DFT results

Zr3Si3N8 in P-6 by DFT (PBE) → bulk modulus B 141 GPa
Cd2Sn2AsP3 in Pc by PET-OMAD-S (machine-learned potential) → G_VRH 26.55 GPa, Young's modulus E in the Hill approximation 69.23 GPa, highest zone-center phonon frequency of the computed cell 340.4 cm^-1, energy per atom referenced to the C2 atomic arrangement 24.97 meV per atom, isotropic Poisson ratio (VRH) 0.304, longitudinal acoustic velocity (polycrystalline average) 4.313 km s⁻¹